HfNbTe$_{4}$ (P$\bar{3}$m1), $\mathrm{Ta_{Nb}}$, 1 out of 4
functional: HSE06+D3(BJ)
density of states within about 0.4 eV of the Fermi energy: 0.373 states/eV per atom

CaMgAgGa (F-43m), (110) surface, 9.8 Å film
functional: vdW-DF3-opt2
WF: 3.4 eV

B$_{8}$La (P6/mmm)
functional: optPBE-vdW
mean atomic volume: 15 Å3/atom

In$_{5}$Sc$_{3}$ (Cmmm)
functional: DFT (LDA)
density of states within about 0.4 eV of the Fermi energy: 0.655 states/eV per atom

(110)-oriented NTiW surface (I4$_{1}$md), film thickness 7.4 Å
functional: DFT-HSE06
density of states within about 0.2 eV of the Fermi energy: 0.471 states/eV per atom

Al$_{2}$Co$_{3}$Mg (P4/mmm)
functional: PBEsol+DMFT
highest long-lived on-site d-electron moment in the paramagnetic (PM) phase: 0.108 μB
instantaneous d-shell moment (maximum over sites): 1.322 μB
quasiparticle mass enhancement 1/Z: 1.425

Ba2SrCa (F-43m), Cd substituting for Ca, 1 in 8
functional: HSE12
density of states within about 0.4 eV of the Fermi energy: 1.101 states/eV per atom

ZrRu2SiGe (I4mm)
functional: optB88-vdW
remark: doubtful: it includes the strain energy of another functional's geometry
formation enthalpy: -0.5 eV atom⁻¹

B$_{12}$Ho (Fm$\bar{3}$m)
functional: mBEEF
total magnetic moment per atom: 0.3 μ_B/atom

BaCdS$_{2}$ (Pnma)
functional: DFT-r2SCAN
computed VBM–CBM gap: 2.2 eV

Mg5SSe4 (Immm), (010) surface, 8.1 Å film
functional: HLE17
ionization potential: 6.5 eV

Y3PTe2 (P-3m1)
functional: PET-OMat-S (machine-learned potential)
elastic constant C$_{44}$: 50.73 GPa
isotropic Poisson ratio (VRH): 0.276
polycrystalline P-wave velocity: 4.401 km s⁻¹
aggregate shear-wave velocity V$_{S}$: 2.448 km s⁻¹
θ$_{D}$^el: 270.4 K